Calculations on the (1 1 0) surface of Ba-Mg-Au compound Ba2MgAu [P4/mmm] (5.7 Å thick) with GGA-PBEsol yield a density of states within about 0.2 eV of the Fermi level of 1.022 states/eV per atom.
With r²SCAN+SOC, we obtain for the (1 0 0) surface of Zn-Ga-Al compound Zn2Ga2Al3 [C2/m] (5.7 Å thick) (remark: doubtful) a density of states within about 0.2 eV of the Fermi level of 0.304 states/eV per atom.
Calculations on the La-Sc-In compound LaSc2In3 [P4/mmm] with r²SCAN+SOC yield a density of states within about 0.2 eV of the Fermi level of 0.592 states/eV per atom.
Calculations on the (1 0 1) surface of Pd-Ag-Zn compound PdAg4Zn5 [P4/mmm] (12.1 Å thick) with LDA yield a density of states within about 0.2 eV of the Fermi level of 0.295 states/eV per atom.
Calculations on the (110) surface of AgCu6 [Immm] (4.2 Å film) with LDA (remark: doubtful) yield a density of states within about 0.2 eV of the Fermi level of 0.351 states/eV per atom.
Calculations on Au2GaSb [I-42d] with GGA-PBEsol yield a density of states within about 0.2 eV of the Fermi level of 0.398 states/eV per atom.
With r²SCAN, we obtain for a (101) film of Fe2Co4CGe2 (about 12 Å thick ({111} on the underlying cubic axes), with Ir for the outermost Co) a density of states within about 0.2 eV of the Fermi level of 0.596 states/eV per atom, a spin polarisation near the Fermi level of -31.26 % and a largest spin moment on one atom of 2.721 μB.
Calculations on the (101) surface of Y5Cu4Al [P4/mmm] (10.1 Å film) with r²SCAN (remark: doubtful) yield a density of states within about 0.2 eV of the Fermi level of 0.796 states/eV per atom.
With r²SCAN, we obtain for the (0 1 0) surface of Ru-Cu-Al compound Ru3CuAl8 [Immm] (12.5 Å thick) a density of states within about 0.2 eV of the Fermi level of 0.186 states/eV per atom.
With r²SCAN, we obtain for the Co-Cu-Al compound CoCu5Al [R3m] a density of states within about 0.2 eV of the Fermi level of 0.404 states/eV per atom, a spin polarisation near the Fermi level of -28.02 % and a largest spin moment on one atom of 1.974 μB.
Calculations on a (100) film of Ru2Co3 (about 11 Å thick ({211} on the underlying cubic axes)) with HISS yield a density of states within about 0.2 eV of the Fermi level of 0.306 states/eV per atom, a spin polarisation near the Fermi level of -9.66 % and a largest spin moment on one atom of 2.137 μB.
With GGA-PBEsol, we obtain for the (001) surface of SnGe2 [Cmcm] (10.3 Å film, hydrogen-capped) a density of states within about 0.2 eV of the Fermi level of 0.076 states/eV per atom.
With HISS, we obtain for the (0 0 1) surface of scandium iron telluride Sc4FeTe [C2/c] (10.1 Å thick) a density of states within about 0.2 eV of the Fermi level of 0.617 states/eV per atom.
Calculations on the (10-10) surface of magnesium iridium antimonide Mg2Ir3Sb [P-3m1] (15.3 Å thick) with r²SCAN yield a density of states within about 0.2 eV of the Fermi level of 0.351 states/eV per atom.
With r²SCAN, we obtain for a U2N2Te(1 0 1) slab [I4/mmm] (11.0 Å thick) a density of states within about 0.2 eV of the Fermi level of 0.503 states/eV per atom, a spin polarisation near the Fermi level of 100 % and a largest spin moment on one atom of 1.714 μB.
With GGA-PBEsol, we obtain for the (1 1 0) surface of Rh-Co-Al compound RhCoAl2 [Fm-3m] (16.4 Å thick) a density of states within about 0.2 eV of the Fermi level of 0.396 states/eV per atom.